DFT results

SCAN+rVV10 gives the Al_Pb defect (site 2 of 2) in CdPb4Te5 (space group C2/m, #12) (1 in every 12 substituted) a calculated maximum bandgap in the neighbourhood of the Fermi energy of 0.286 eV and a calculated gap between the highest occupied and lowest unoccupied levels of 0.000 eV.